{"compound": "perovskite praseodymium scandate", "experimental value": "band gap = 4.74 eV", "method": "HSE06", "remark": "4f levels left out", "calculated E_g^dir [eV]": 6.09}
{"compound": "NaZnSb", "space_group": "P63/mmc", "method": "HSE06", "calculated E_g^dir [eV]": 1.49, "calculated E_g^SOC [eV]": 1.27}
{"compound": "monoclinic RbCuZrTe₃", "space_group": "P2₁/m", "method": "HSE06", "calculated E_g^dir [eV]": 0.55}
{"compound": "orthorhombic Mg₂AsN₃", "space_group": "Cmc2₁", "method": "HSE06", "calculated E_g^dir [eV]": 4.22, "calculated E_g^SOC [eV]": 4.10}
{"compound": "monoclinic Rb₂BaNb₂O₇", "space_group": "C2/m", "method": "HSE06", "calculated E_g^dir [eV]": 3.53}
{"compound": "monoclinic InAsTe₃", "space_group": "P2₁/c", "method": "HSE06", "calculated E_g^dir [eV]": 1.03, "calculated E_g^SOC [eV]": 0.59}
{"compound": "tetragonal yttrium oxytelluride", "space_group": "I4/mmm", "method": "HSE06", "calculated E_g^dir [eV]": 3.06}
{"compound": "tetragonal AgCuZnSnTe₄", "space_group": "I4̄", "method": "HSE06", "calculated E_g^dir [eV]": 0.66, "calculated E_g^SOC [eV]": 0.40}